[TASK] interstitial O atom in the vicinity of the a-Al2O3/a-InGaZn4O7 interface, 0.1 Å into the amorphous Al2O3 from interface 1, bonded to 2 O at charge +2, bonded to 2 Al + 3 Zn at charge -2 (remark: one site in one model; the glass itself may hold the carrier; includes a wider rearrangement of the stack; the defect moves or rebonds away from this site; not converged with the cell's size; the same calculation in HSE06 missed its lab check): (0/-2) charge transition level above the a-InGaZn4O7 VBM = 0.20 eV
[HISS] oxygen vacancy with incorporated sulfur near the interface between amorphous HfO2 and the amorphous InGaZn4O7 beneath it, 0.2 Å into the amorphous HfO2 from interface 1 (remark: one site in one model; the passivant doesn't stay bonded at the defect; the defect moves or rebonds away from this site; includes a wider rearrangement of the stack; an unsure charge correction; its depth differs with its charge; the same calculation in HSE06 missed its lab check): (+6/+4) charge transition level above the a-InGaZn4O7 VBM = 2.68 eV